Simulation summary

Y7InCr8Te8O48 (P-1) | r2SCAN+U | G: 80 GPa | Young's modulus: 206 GPa
Ti3NbIr2 (P4mm) | r2SCAN meta-GGA | G: 89 GPa | Young's modulus: 234 GPa